Computed values

crystal	symmetry	functional	magnetic moment per atom [μB per atom]
ZnSeO4	Cmcm	r²SCAN	0.00